Relaxed structures from a DFT study of these cases:
- a Si vacancy with added 3 H near the interface of Si4O5N2 on Si(001)
- a Si vacancy near the interface of Si4O5N2 on Si(001)

They can include metastable forms and reference structures, such as a clean host or a free molecule. Learned potentials proposed many of the starting structures, and made any amorphous part.

A periodic cell (H9N22O54Si153, charge -1), relaxed in r2SCAN:
238
Lattice="11.5491 0 0 0 11.5491 0 -0.5436 -0.5228 28.8671" pbc="T T T"
O 10.904 7.293 0.153
O 0.39 11.347 0.29
O 3.299 11.321 0.316
Si 10.294 11.415 0.491
Si 2.192 3.556 0.639
Si 9.293 3.844 0.574
O 5.148 6.022 0.586
Si 4.567 7.531 0.647
Si 4.942 11.247 0.622
Si 5.198 3.284 0.82
Si 9.46 7.444 0.995
Si 2.266 7.586 1.004
Si 1.84 11.348 1.112
Si 9.554 1.785 1.806
O 5.547 8.069 1.833
Si 5.466 5.235 2.034
Si 1.782 5.522 2.007
Si 9.543 9.577 1.953
Si 5.48 1.455 2.126
Si 1.83 1.826 2.22
Si 9.363 5.518 2.228
Si 5.526 9.66 2.285
Si 1.81 9.42 2.37
Si 7.576 1.718 3.26
Si 11.347 1.856 3.405
Si 7.379 5.606 3.419
Si 11.395 5.557 3.418
Si 7.609 9.65 3.387
Si 3.636 5.557 3.494
Si 11.33 9.452 3.506
Si 3.688 1.722 3.62
Si 3.678 9.562 3.734
Si 7.489 3.647 4.731
Si 7.489 7.608 4.706
Si 7.575 -0.068 4.817
Si 11.347 7.495 4.806
Si 11.355 11.445 4.778
Si 3.688 3.684 4.905
Si 11.372 3.702 4.851
Si 3.687 7.507 4.866
Si 3.631 11.445 5.043
Si 9.401 7.528 6.134
Si 9.47 -0.107 6.191
Si 1.738 3.681 6.231
Si 5.631 3.672 6.207
Si 9.41 3.7 6.157
Si 1.726 7.529 6.183
Si 5.627 7.551 6.18
Si 5.646 11.423 6.217
Si 1.66 11.433 6.25
Si 5.636 5.622 7.55
Si 9.412 5.625 7.54
Si 1.702 9.471 7.532
Si 5.604 9.476 7.546
Si 9.438 9.474 7.507
Si 1.718 1.781 7.608
Si 5.611 1.768 7.583
Si 9.452 1.797 7.567
Si 1.737 5.625 7.577
Si 3.672 1.756 8.921
Si 7.524 1.77 8.924
Si 3.688 5.631 8.919
Si 7.522 5.626 8.945
Si 11.348 5.629 8.928
Si 3.64 9.49 8.872
Si 7.527 9.48 8.9
Si 11.351 9.481 8.902
Si 11.364 1.782 8.959
Si -0.172 -0.163 10.308
Si 3.658 -0.169 10.278
Si 7.512 -0.153 10.282
Si -0.174 3.696 10.302
Si 3.677 3.677 10.269
Si 7.503 3.68 10.276
Si -0.177 7.585 10.276
Si 3.651 7.592 10.261
Si 7.516 7.574 10.279
Si 5.575 -0.158 11.642
Si 9.434 -0.153 11.642
Si 9.425 3.636 11.606
Si 5.585 3.702 11.647
Si 9.451 7.597 11.622
Si 5.573 7.654 11.621
Si 1.768 -0.183 11.69
Si 1.769 3.67 11.656
Si 1.739 7.557 11.669
Si 9.461 5.599 12.836
Si 5.483 5.705 12.891
Si 9.424 1.742 13.034
Si 5.557 1.752 13.006
Si 1.76 5.595 13
Si 9.42 9.511 13.036
Si 1.745 1.747 13.057
Si 1.826 9.457 13.097
Si 5.608 9.539 13.095
Si 7.499 5.78 14.036
Si -0.236 5.421 14.246
Si -0.187 9.425 14.339
Si -0.206 1.664 14.413
Si 7.47 1.722 14.377
Si 3.677 1.801 14.436
Si 3.662 5.761 14.407
Si 3.755 9.407 14.547
Si 7.551 9.618 14.503
Si 7.311 3.86 15.276
Si -0.151 7.387 15.46
Si 7.575 7.545 15.59
Si 3.628 3.799 15.727
Si -0.193 -0.271 15.801
Si 3.726 -0.125 15.806
Si 11.25 3.548 15.801
H 1.226 7.314 16.015
Si 3.688 7.525 16.013
Si 7.611 -0.02 16.055
Si 9.053 3.853 16.73
Si 5.621 4.473 16.796
Si 9.528 7.091 16.772
Si 5.784 6.837 16.895
Si 1.736 0.115 17.039
H 1.699 1.613 17.018
Si 1.685 4.12 17.038
H 1.543 5.582 17.245
Si 5.562 -0.04 17.31
N 9.292 5.423 17.386
Si 9.678 -0.052 17.473
H 1.94 7.93 17.522
O 8.298 2.758 17.777
O 1.245 8.237 18.158
O 5.352 10.117 18.22
O 6.042 3.964 18.345
N 5.641 1.347 18.437
N 9.771 7.616 18.428
O 10.243 1.103 18.538
O 2.006 3.519 18.534
O 6.284 6.983 18.477
O 9.473 10.223 18.464
Si 6.893 2.605 18.601
Si 9.681 5.982 18.93
Si 1.826 -0.048 19.398
O 11.091 5.378 19.449
Si 9.386 8.925 19.424
N 3.55 -0.098 19.625
O 3.382 8.68 19.596
Si 4.409 9.937 19.555
Si 1.756 8.455 19.666
Si 4.536 1.316 19.802
Si 7.12 7.055 19.855
Si 10.846 1.317 20.047
N 1.023 1.464 20.012
N 7.795 8.654 20.013
O 7.401 2.318 20.107
Si 1.916 2.999 20.055
N 8.463 5.905 20.111
N 1.178 10.047 20.162
N 3.476 2.505 20.612
O 1.307 7.112 20.573
O 7.558 -0.31 20.801
Si 0.432 5.701 20.765
O 10.357 9.037 20.778
O 5.404 9.701 20.813
O 10.538 0.011 20.945
O 10.136 2.519 20.886
O 1.335 4.308 20.939
H 6.133 6.828 20.914
Si 7.009 9.737 21.057
Si 7.052 1.178 21.228
Si -0.148 10.225 21.224
N 5.375 1.148 21.354
Si 9.008 5.643 21.71
N 10.749 5.873 22.008
H 2.931 0.478 22.118
Si 3.888 1.587 22.089
O 8.626 4.16 22.238
Si 9.25 2.674 22.257
O 7.999 1.649 22.453
O 8.099 6.689 22.556
O 7.31 9.27 22.599
O 0.45 10.406 22.735
Si 7.227 7.815 23.304
O 5.637 7.426 23.363
O 10.182 2.434 23.551
O 3.947 2.04 23.659
H 1.304 4.786 23.702
Si 10.96 6.167 23.694
O 10.801 7.754 24.056
Si 0.984 10.908 24.2
H 7.068 4.394 24.312
N 0.857 5.467 24.302
O 3.22 8.093 24.337
O 2.501 -0.068 24.387
O 9.656 5.543 24.456
O 0.063 0.581 24.708
Si 4.703 7.512 24.68
Si 3.574 1.036 24.922
Si 10.466 1.683 24.948
N 7.832 7.749 24.912
N 0.872 9.488 25.147
N 7.109 4.952 25.154
Si 8.385 6.087 25.304
Si 10.898 8.756 25.332
O 4.905 0.261 25.427
O 4.596 6.025 25.363
O 9.783 9.922 25.419
Si 2.192 8.505 25.547
O 9.181 0.928 25.587
N 5.374 8.616 25.818
O 10.939 2.816 25.987
Si 1.345 5.552 25.956
Si 7.056 8.828 26.026
N 7.265 10.55 26.019
O 3.027 1.95 26.142
Si 5.732 5.142 26.153
O 1.81 7.079 26.219
Si 8.891 11.019 26.23
O 2.476 4.473 26.384
Si 5.927 -0.086 26.654
O 10.865 7.916 26.709
O 2.96 9.381 26.657
N 5.097 3.671 26.784
N 8.863 6.15 26.934
Si 3.401 3.291 27.009
N 0.004 5.265 27.004
Si 4.454 9.098 27.171
O 6.483 1.295 27.299
Si -0.403 3.631 27.355
O 6.288 6.03 27.406
Si 10.45 6.513 27.416
O 7.452 8.377 27.544
O 9.223 11.018 27.823
Si 6.08 2.754 27.92
Si 7.621 6.791 27.938
N 5.1 10.533 27.883
O 0.731 2.831 28.173
O 4.375 7.881 28.215
O 9.912 3.628 28.367
O 7.446 3.439 28.451
H 1.203 7.312 28.517
N 3.192 2.992 28.725

A periodic cell (H9N22O54Si153, charge +3), relaxed in r2SCAN:
238
Lattice="11.5491 0 0 0 11.5491 0 -0.5436 -0.5228 28.8671" pbc="T T T"
O 10.912 7.303 0.166
O 0.398 11.346 0.31
O 3.312 11.329 0.342
Si 10.301 11.423 0.481
Si 2.197 3.548 0.627
Si 9.295 3.853 0.575
O 5.164 6.019 0.594
Si 4.586 7.531 0.645
Si 4.957 11.26 0.616
Si 5.207 3.28 0.809
Si 9.464 7.447 0.994
Si 2.283 7.582 1.001
Si 1.848 11.348 1.116
Si 9.559 1.79 1.81
O 5.566 8.076 1.832
Si 5.478 5.232 2.035
Si 1.789 5.52 2.014
Si 9.544 9.581 1.951
Si 5.498 1.462 2.141
Si 1.833 1.83 2.235
Si 9.369 5.523 2.236
Si 5.54 9.66 2.292
Si 1.819 9.408 2.38
Si 7.592 1.715 3.264
Si 11.35 1.855 3.405
Si 11.402 5.55 3.414
Si 7.387 5.599 3.421
Si 7.62 9.652 3.39
Si 3.645 5.543 3.49
Si 11.333 9.456 3.499
Si 3.7 1.718 3.619
Si 3.687 9.558 3.736
Si 7.498 3.645 4.734
Si 7.498 7.609 4.699
Si 7.588 -0.071 4.821
Si 11.358 7.492 4.797
Si 11.364 11.441 4.78
Si 3.696 3.679 4.914
Si 11.377 3.702 4.855
Si 3.699 7.496 4.864
Si 3.649 11.438 5.053
Si 9.409 7.522 6.118
Si 1.745 3.674 6.228
Si 5.646 3.663 6.207
Si 9.416 3.693 6.155
Si 1.736 7.524 6.17
Si 5.641 7.545 6.171
Si 1.668 11.427 6.246
Si 5.668 11.418 6.222
Si 9.479 11.433 6.19
Si 5.642 5.617 7.541
Si 9.42 5.624 7.526
Si 1.715 9.461 7.522
Si 5.616 9.464 7.541
Si 9.45 9.461 7.494
Si 1.724 1.774 7.604
Si 5.625 1.765 7.592
Si 9.458 1.789 7.56
Si 1.743 5.621 7.564
Si 3.679 1.744 8.912
Si 7.546 1.754 8.934
Si 11.363 1.768 8.944
Si 3.697 5.624 8.903
Si 7.536 5.621 8.934
Si 11.353 5.626 8.909
Si 3.651 9.48 8.861
Si 7.545 9.459 8.89
Si 11.36 9.47 8.886
Si 3.683 3.671 10.247
Si 3.66 7.58 10.245
Si -0.177 -0.174 10.287
Si 3.656 -0.181 10.265
Si 7.521 -0.184 10.274
Si -0.175 3.691 10.271
Si 7.526 3.686 10.27
Si -0.169 7.575 10.257
Si 7.528 7.559 10.278
Si 5.578 -0.185 11.62
Si 9.443 -0.179 11.64
Si 1.765 3.648 11.613
Si 9.455 3.643 11.614
Si 5.599 3.673 11.614
Si 1.747 7.549 11.647
Si 5.577 7.635 11.613
Si 9.476 7.589 11.625
Si 1.756 -0.188 11.662
Si 1.756 5.57 12.945
Si 9.505 5.611 12.864
Si 5.529 5.666 12.856
Si 1.739 1.742 13.025
Si 5.59 1.725 12.971
Si 9.416 1.731 13.007
Si 9.427 9.487 13.046
Si 1.794 9.454 13.063
Si 5.62 9.52 13.085
Si 7.523 5.77 14.041
Si -0.16 5.439 14.305
Si 3.667 5.639 14.317
Si -0.214 1.659 14.374
Si 7.482 1.715 14.369
Si 3.693 1.766 14.362
Si -0.166 9.399 14.383
Si 3.713 9.478 14.492
Si 7.554 9.632 14.508
Si 7.316 3.851 15.274
Si -0.164 7.378 15.525
Si 7.487 7.555 15.577
Si 3.687 3.717 15.709
Si -0.213 -0.251 15.801
Si 3.735 -0.093 15.813
Si 11.197 3.532 15.787
Si 3.822 7.491 15.794
Si 7.614 -0.01 16.054
H 2.57 7.33 16.598
Si 9.449 7.044 16.704
Si 9.025 3.848 16.76
Si 5.638 4.426 16.826
Si 1.728 0.059 17.042
H 1.716 1.703 16.99
Si 1.718 3.376 16.959
Si 5.779 6.778 16.961
Si 5.577 -0.025 17.311
N 9.26 5.436 17.42
Si 9.666 -0.033 17.483
H 1.408 7.767 17.584
O 8.303 2.75 17.794
O 5.35 10.115 18.184
H 10.908 7.881 18.319
O 1 8.342 18.253
N 5.645 1.35 18.435
O 6.059 3.955 18.369
N 9.891 7.659 18.442
O 10.254 1.12 18.527
O 1.969 3.644 18.538
O 6.278 6.96 18.513
O 9.466 10.225 18.463
Si 6.902 2.586 18.629
Si 9.707 5.948 18.96
Si 1.837 -0.004 19.444
O 11.155 5.441 19.432
O 3.331 8.704 19.44
Si 9.338 8.994 19.494
Si 4.395 9.942 19.509
N 3.555 -0.084 19.596
Si 1.732 8.505 19.718
Si 4.548 1.326 19.814
Si 7.107 7.025 19.909
Si 10.842 1.359 20.045
N 1.03 1.516 19.974
N 7.767 8.639 20.005
O 7.416 2.296 20.119
Si 1.936 3.043 20.074
N 8.495 5.933 20.116
N 1.189 10.097 20.201
N 3.493 2.526 20.592
O 1.333 7.142 20.583
O 7.526 -0.331 20.786
Si 0.454 5.727 20.805
O 10.362 9.078 20.782
O 5.362 9.656 20.771
O 10.54 0.047 20.928
O 10.143 2.56 20.875
O 1.358 4.338 20.946
H 6.112 6.783 20.948
Si 6.96 9.727 21.066
Si 7.057 1.165 21.25
Si -0.15 10.277 21.269
N 5.374 1.148 21.356
Si 9.023 5.66 21.75
N 10.764 5.894 22.014
H 2.91 0.521 22.094
Si 3.894 1.608 22.105
O 8.62 4.168 22.22
Si 9.26 2.687 22.268
O 8.026 1.635 22.45
O 8.089 6.73 22.517
O 7.277 9.269 22.589
O 0.438 10.452 22.759
Si 7.213 7.819 23.326
O 5.631 7.422 23.364
O 10.204 2.449 23.544
O 3.963 2.052 23.663
Si 10.975 6.181 23.722
H 1.184 4.657 23.791
O 10.829 7.764 24.071
Si 0.992 10.939 24.24
H 7.071 4.384 24.329
N 0.867 5.467 24.31
O 3.224 8.111 24.338
O 2.515 -0.048 24.374
O 9.634 5.557 24.414
O 0.08 0.619 24.735
Si 4.698 7.517 24.689
Si 3.586 1.046 24.935
N 7.841 7.756 24.913
Si 10.467 1.707 24.962
N 7.107 4.963 25.156
N 0.88 9.511 25.159
Si 8.386 6.09 25.312
O 4.916 0.272 25.43
O 4.592 6.032 25.372
Si 10.908 8.775 25.35
O 9.791 9.938 25.409
O 9.179 0.943 25.573
Si 2.201 8.524 25.552
N 5.383 8.621 25.82
O 10.916 2.855 25.989
Si 1.355 5.566 25.97
Si 7.064 8.836 26.034
N 7.274 10.556 26.02
O 3.028 1.96 26.143
Si 5.731 5.153 26.157
O 1.805 7.096 26.212
Si 8.898 11.034 26.223
O 2.481 4.484 26.4
Si 5.941 -0.077 26.655
O 10.867 7.937 26.726
O 2.968 9.394 26.665
N 5.102 3.678 26.787
N 8.877 6.154 26.935
Si 3.409 3.299 27.008
N 0.016 5.281 27.022
Si 4.463 9.105 27.172
O 6.501 1.301 27.301
Si -0.4 3.65 27.364
O 6.293 6.038 27.41
Si 10.461 6.529 27.427
O 7.464 8.383 27.549
O 9.242 11.036 27.816
Si 6.094 2.76 27.91
Si 7.628 6.795 27.937
N 5.11 10.541 27.887
O 0.734 2.831 28.168
O 4.383 7.893 28.222
O 9.93 3.647 28.396
O 7.452 3.451 28.456
H 1.211 7.318 28.52
N 3.199 2.987 28.73

A periodic cell (H9N22O54Si153, charge +1), relaxed in r2SCAN:
238
Lattice="11.5491 0 0 0 11.5491 0 -0.5436 -0.5228 28.8671" pbc="T T T"
O 10.908 7.301 0.165
O 0.394 11.341 0.289
O 3.305 11.317 0.316
Si 10.3 11.418 0.487
Si 2.196 3.548 0.635
Si 9.296 3.848 0.586
O 5.157 6.017 0.586
Si 4.574 7.526 0.646
Si 4.947 11.246 0.624
Si 5.206 3.281 0.822
Si 9.461 7.445 1.004
Si 2.272 7.579 1.005
Si 1.845 11.341 1.109
Si 9.558 1.783 1.808
O 5.554 8.064 1.833
Si 5.47 5.231 2.034
Si 1.784 5.514 2.005
Si 9.543 9.579 1.952
Si 5.485 1.451 2.129
Si 1.833 1.818 2.218
Si 9.361 5.518 2.239
Si 5.53 9.654 2.284
Si 1.814 9.413 2.368
Si 7.581 1.71 3.26
Si 11.351 1.847 3.405
Si 11.398 5.548 3.417
Si 7.377 5.6 3.425
Si 7.611 9.645 3.386
Si 3.638 5.547 3.492
Si 11.333 9.445 3.503
Si 3.691 1.714 3.619
Si 3.682 9.553 3.732
Si 7.49 3.638 4.731
Si 7.489 7.603 4.704
Si 7.577 -0.077 4.817
Si 11.35 7.486 4.801
Si 11.357 11.434 4.777
Si 3.692 3.675 4.904
Si 11.373 3.693 4.851
Si 3.69 7.498 4.862
Si 3.636 11.436 5.042
Si 9.403 7.516 6.127
Si 1.74 3.67 6.228
Si 5.634 3.658 6.209
Si 9.41 3.688 6.156
Si 1.729 7.519 6.176
Si 5.629 7.54 6.177
Si 1.663 11.419 6.247
Si 5.65 11.411 6.217
Si 9.471 11.426 6.189
Si 5.641 5.611 7.546
Si 9.413 5.616 7.535
Si 1.704 9.456 7.527
Si 5.608 9.461 7.545
Si 9.441 9.456 7.502
Si 1.718 1.767 7.603
Si 5.615 1.753 7.587
Si 9.448 1.78 7.562
Si 1.739 5.614 7.569
Si 3.671 1.737 8.917
Si 7.528 1.748 8.932
Si 11.36 1.763 8.948
Si 3.691 5.618 8.91
Si 7.526 5.614 8.944
Si 11.349 5.618 8.918
Si 3.642 9.474 8.866
Si 7.532 9.454 8.898
Si 11.354 9.462 8.896
Si -0.178 -0.181 10.295
Si 7.525 -0.187 10.283
Si -0.181 3.68 10.28
Si 3.678 3.663 10.257
Si 7.515 3.668 10.272
Si -0.178 7.568 10.273
Si 3.652 7.577 10.255
Si 7.525 7.555 10.291
Si 3.651 11.36 10.275
Si 5.577 -0.187 11.624
Si 1.76 3.649 11.626
Si 9.436 3.63 11.608
Si 5.59 3.679 11.629
Si 5.568 7.633 11.621
Si 9.463 7.578 11.637
Si 1.754 -0.206 11.679
Si 9.446 -0.197 11.65
Si 1.742 7.542 11.66
Si 9.499 5.582 12.857
Si 5.507 5.673 12.883
Si 1.737 1.734 13.03
Si 5.587 1.723 12.976
Si 9.421 1.719 13.005
Si 1.728 5.566 12.969
Si 1.777 9.44 13.095
Si 5.622 9.522 13.095
Si 9.464 9.476 13.072
Si 7.519 5.764 14.03
Si -0.207 5.471 14.303
Si 3.636 5.667 14.349
Si -0.214 1.639 14.381
Si 7.486 1.709 14.366
Si 3.693 1.773 14.37
Si -0.169 9.302 14.433
Si 3.72 9.472 14.502
Si 7.566 9.619 14.5
Si 7.332 3.845 15.269
Si 7.572 7.545 15.578
Si 3.693 3.731 15.716
Si 0.072 7.307 15.674
Si 3.738 -0.09 15.816
Si 11.205 3.537 15.76
Si 3.881 7.509 15.841
Si -0.201 11.26 15.791
Si 7.626 -0.018 16.046
Si 9.561 7.038 16.636
Si 9.048 3.854 16.75
Si 5.661 4.438 16.817
H 2.785 7.433 16.828
Si 1.716 3.4 16.95
Si 5.857 6.788 16.927
Si 1.727 0.068 17.041
H 1.708 1.713 16.99
Si 5.59 -0.02 17.303
N 9.285 5.442 17.404
Si 9.684 -0.031 17.471
H 1.136 7.803 17.512
O 8.322 2.763 17.799
O 5.364 10.126 18.191
H 10.917 7.912 18.346
O 0.981 8.438 18.266
N 5.661 1.358 18.433
O 6.071 3.963 18.37
N 9.905 7.672 18.442
O 10.27 1.125 18.523
O 1.969 3.657 18.536
O 6.297 6.969 18.505
O 9.468 10.245 18.476
Si 6.918 2.598 18.62
Si 9.716 5.967 18.935
Si 1.847 0.008 19.44
O 11.154 5.444 19.433
O 3.342 8.717 19.456
Si 9.351 9 19.485
Si 4.404 9.954 19.51
N 3.568 -0.07 19.598
Si 1.737 8.524 19.702
Si 4.561 1.338 19.804
Si 7.122 7.035 19.893
Si 10.855 1.368 20.037
N 1.041 1.529 19.979
N 7.781 8.648 20.009
O 7.428 2.304 20.115
Si 1.943 3.057 20.066
N 8.509 5.943 20.104
N 1.215 10.118 20.227
N 3.502 2.539 20.588
O 1.342 7.152 20.567
O 7.537 -0.322 20.798
Si 0.462 5.74 20.792
O 10.372 9.094 20.782
O 5.372 9.671 20.776
O 10.552 0.063 20.933
O 10.153 2.568 20.874
O 1.369 4.352 20.946
H 6.131 6.792 20.938
Si 6.971 9.733 21.064
Si 7.065 1.176 21.245
Si -0.139 10.29 21.267
N 5.384 1.163 21.353
Si 9.035 5.67 21.732
N 10.774 5.905 22.011
H 2.918 0.528 22.089
Si 3.9 1.616 22.095
O 8.636 4.179 22.215
Si 9.27 2.695 22.262
O 8.03 1.65 22.448
O 8.1 6.73 22.515
O 7.281 9.27 22.59
O 0.426 10.46 22.77
Si 7.219 7.818 23.321
O 5.637 7.418 23.363
O 10.207 2.449 23.545
O 3.967 2.055 23.657
Si 10.979 6.184 23.718
H 1.199 4.671 23.778
O 10.833 7.766 24.071
Si 0.991 10.943 24.243
H 7.077 4.387 24.324
N 0.868 5.467 24.308
O 3.228 8.103 24.334
O 2.514 -0.042 24.37
O 9.641 5.56 24.416
O 0.083 0.623 24.748
Si 4.704 7.512 24.689
Si 3.589 1.051 24.931
N 7.844 7.756 24.909
Si 10.464 1.71 24.965
N 7.112 4.962 25.153
N 0.883 9.512 25.159
Si 8.39 6.091 25.312
O 4.915 0.271 25.426
O 4.599 6.025 25.366
Si 10.911 8.776 25.352
O 9.793 9.938 25.411
Si 2.205 8.521 25.548
O 9.175 0.939 25.569
N 5.384 8.615 25.818
O 10.904 2.859 25.993
Si 1.356 5.563 25.971
Si 7.064 8.834 26.032
N 7.271 10.555 26.015
O 3.03 1.967 26.136
Si 5.736 5.146 26.159
O 1.805 7.095 26.206
Si 8.895 11.032 26.228
O 2.486 4.485 26.394
Si 5.935 -0.081 26.659
O 10.87 7.935 26.724
O 2.975 9.392 26.655
N 5.106 3.674 26.788
N 8.879 6.156 26.933
Si 3.41 3.3 27.018
N 0.016 5.28 27.019
Si 4.465 9.098 27.176
O 6.493 1.298 27.299
Si -0.4 3.649 27.373
O 6.299 6.037 27.404
Si 10.462 6.528 27.43
O 7.468 8.381 27.544
O 9.233 11.034 27.817
Si 6.092 2.756 27.924
Si 7.632 6.793 27.942
N 5.111 10.534 27.885
O 0.742 2.831 28.16
O 4.378 7.878 28.212
O 7.462 3.441 28.446
O 9.933 3.652 28.404
H 1.211 7.308 28.518
N 3.2 2.988 28.728

A periodic cell (H9N22O54Si153, net moment 1 μB), relaxed in r2SCAN:
238
Lattice="11.5491 0 0 0 11.5491 0 -0.5436 -0.5228 28.8671" pbc="T T T"
O 10.909 7.297 0.158
O 0.393 11.347 0.288
O 3.304 11.323 0.313
Si 10.299 11.417 0.485
Si 2.198 3.554 0.634
Si 9.296 3.846 0.576
O 5.153 6.021 0.584
Si 4.571 7.531 0.644
Si 4.946 11.248 0.618
Si 5.206 3.284 0.817
Si 9.463 7.446 0.996
Si 2.269 7.586 1
Si 1.844 11.348 1.107
Si 9.557 1.786 1.801
O 5.547 8.068 1.835
Si 9.545 9.579 1.947
Si 5.469 5.235 2.031
Si 1.784 5.522 2
Si 5.484 1.455 2.124
Si 1.833 1.825 2.215
Si 9.364 5.519 2.229
Si 5.528 9.66 2.28
Si 1.813 9.42 2.365
Si 7.58 1.718 3.253
Si 11.35 1.857 3.398
Si 7.379 5.608 3.415
Si 11.397 5.557 3.412
Si 7.611 9.652 3.38
Si 3.638 5.558 3.488
Si 11.333 9.453 3.499
Si 3.691 1.723 3.615
Si 3.68 9.563 3.729
Si 7.489 3.648 4.723
Si 7.49 7.612 4.698
Si 7.576 -0.067 4.809
Si 11.373 3.703 4.843
Si 11.349 7.496 4.797
Si 11.357 11.445 4.769
Si 3.689 3.685 4.897
Si 3.688 7.509 4.859
Si 3.633 11.447 5.037
Si 9.409 3.701 6.147
Si 9.402 7.529 6.123
Si 9.472 -0.108 6.181
Si 1.738 3.682 6.221
Si 5.633 3.673 6.198
Si 1.727 7.531 6.173
Si 5.629 7.553 6.171
Si 1.66 11.434 6.241
Si 5.649 11.425 6.209
Si 5.638 5.624 7.538
Si 9.412 5.627 7.529
Si 1.701 9.472 7.521
Si 5.606 9.478 7.536
Si 9.438 9.474 7.495
Si 1.716 1.782 7.597
Si 5.614 1.77 7.574
Si 9.45 1.796 7.554
Si 1.737 5.626 7.565
Si 3.671 1.756 8.906
Si 7.527 1.769 8.916
Si 11.359 1.782 8.944
Si 3.689 5.631 8.904
Si 7.523 5.627 8.934
Si 11.347 5.63 8.914
Si 3.64 9.493 8.857
Si 7.529 9.481 8.89
Si 11.35 9.483 8.89
Si 3.651 7.595 10.242
Si -0.18 -0.16 10.293
Si 3.655 -0.166 10.263
Si 7.514 -0.154 10.275
Si -0.179 3.697 10.285
Si 3.678 3.677 10.252
Si 7.514 3.682 10.264
Si -0.182 7.586 10.261
Si 7.519 7.575 10.268
Si 5.57 -0.154 11.627
Si 9.434 -0.147 11.638
Si 9.43 3.641 11.604
Si 1.766 3.661 11.631
Si 5.591 3.686 11.621
Si 1.739 7.561 11.645
Si 9.452 7.6 11.616
Si 5.57 7.656 11.603
Si 1.761 -0.169 11.667
Si 9.475 5.606 12.836
Si 5.515 5.693 12.85
Si 5.564 1.749 12.998
Si 9.429 1.748 13.031
Si 1.742 1.752 13.046
Si 1.746 5.591 12.96
Si 9.412 9.512 13.027
Si 1.795 9.469 13.062
Si 5.617 9.538 13.079
Si 7.505 5.77 14.029
Si -0.219 5.422 14.251
Si 3.668 5.685 14.331
Si -0.196 9.45 14.334
Si -0.201 1.672 14.411
Si 7.475 1.719 14.372
Si 3.677 1.797 14.417
Si 3.722 9.494 14.497
Si 7.546 9.63 14.503
Si 7.326 3.855 15.276
Si -0.163 7.405 15.441
Si 7.566 7.547 15.57
Si 3.637 3.78 15.725
Si -0.191 -0.257 15.805
Si 3.721 -0.095 15.827
Si -0.291 3.553 15.806
Si 3.873 7.524 15.8
Si 7.617 -0.015 16.057
H 1.194 7.363 16.06
Si 9.063 3.851 16.738
Si 5.631 4.441 16.799
Si 9.514 7.089 16.781
Si 5.827 6.792 16.938
H 1.688 1.624 17.029
Si 1.701 4.104 17.041
Si 1.728 0.125 17.056
H 1.604 5.58 17.232
Si 5.574 -0.039 17.313
N 9.297 5.423 17.392
Si 9.684 -0.046 17.479
O 8.307 2.756 17.777
H 1.206 7.473 17.767
O 1.124 8.315 18.226
O 5.353 10.107 18.201
O 6.048 3.951 18.346
N 5.655 1.341 18.439
N 9.76 7.617 18.425
O 10.256 1.111 18.535
O 2.023 3.53 18.541
O 6.306 6.974 18.499
O 9.478 10.225 18.461
Si 6.907 2.594 18.61
Si 9.69 5.985 18.94
Si 1.841 -0.039 19.419
O 11.121 5.411 19.44
Si 9.396 8.932 19.43
O 3.374 8.68 19.549
Si 4.413 9.933 19.541
N 3.565 -0.098 19.616
Si 1.753 8.469 19.706
Si 4.55 1.315 19.81
Si 7.145 7.052 19.887
Si 10.854 1.325 20.049
N 1.033 1.471 20.015
N 7.809 8.653 20.023
O 7.415 2.313 20.112
Si 1.931 3.001 20.064
N 8.48 5.899 20.122
N 1.207 10.063 20.195
N 3.49 2.504 20.613
O 1.348 7.098 20.581
O 7.56 -0.314 20.799
Si 0.446 5.7 20.782
O 10.382 9.039 20.769
O 5.406 9.685 20.795
O 10.541 0.013 20.934
O 10.145 2.527 20.885
O 1.342 4.304 20.941
H 6.141 6.824 20.926
Si 7.01 9.735 21.064
Si 7.064 1.174 21.237
Si -0.141 10.237 21.238
N 5.387 1.146 21.358
Si 9.021 5.641 21.729
N 10.762 5.874 22.013
H 2.943 0.477 22.114
Si 3.9 1.586 22.097
O 8.634 4.157 22.245
Si 9.265 2.673 22.265
O 8.016 1.643 22.456
O 8.106 6.7 22.547
O 7.306 9.271 22.603
O 0.44 10.424 22.748
Si 7.23 7.814 23.313
O 5.643 7.421 23.363
O 10.203 2.43 23.55
O 3.957 2.042 23.662
H 1.273 4.737 23.732
Si 10.972 6.168 23.706
O 10.816 7.754 24.059
Si 0.989 10.916 24.216
H 7.078 4.386 24.318
N 0.868 5.465 24.306
O 3.227 8.094 24.335
O 2.509 -0.063 24.383
O 9.656 5.545 24.447
O 0.076 0.591 24.732
Si 4.707 7.51 24.682
Si 3.582 1.037 24.928
N 7.841 7.749 24.914
Si 10.472 1.688 24.958
N 0.879 9.492 25.15
N 7.115 4.952 25.155
Si 8.391 6.085 25.309
Si 10.906 8.76 25.337
O 4.912 0.262 25.427
O 4.601 6.023 25.363
O 9.79 9.924 25.414
Si 2.201 8.508 25.547
O 9.182 0.929 25.58
N 5.381 8.614 25.817
O 10.926 2.83 25.991
Si 1.354 5.555 25.963
Si 7.062 8.828 26.029
N 7.271 10.549 26.017
O 3.031 1.952 26.142
Si 5.737 5.142 26.153
O 1.814 7.083 26.217
Si 8.896 11.021 26.226
O 2.484 4.475 26.388
Si 5.935 -0.086 26.654
O 10.87 7.92 26.713
O 2.968 9.385 26.655
N 5.104 3.67 26.783
N 8.872 6.148 26.936
Si 3.408 3.292 27.01
N 0.013 5.27 27.011
Si 4.462 9.098 27.17
O 6.492 1.294 27.299
Si -0.398 3.637 27.361
O 6.294 6.031 27.405
Si 10.458 6.517 27.421
O 7.459 8.377 27.545
O 9.229 11.021 27.818
Si 6.09 2.754 27.917
Si 7.627 6.79 27.938
N 5.108 10.532 27.882
O 0.74 2.829 28.166
O 4.38 7.882 28.214
O 7.457 3.44 28.444
O 9.928 3.639 28.385
H 1.207 7.317 28.514
N 3.199 2.991 28.725
